| formula | symmetry | case | theory | result |
|---|---|---|---|---|
| SnNbTi₂ | Fm-3m | As_Sn defect, 1-in-8 replacement | DFT (PBEsol) | substitution energy -0.26 eV |
| (100) ZnAu₂MgBa surface | I-4m2 | 8.7 Å slab | TM | work function 3.35 eV |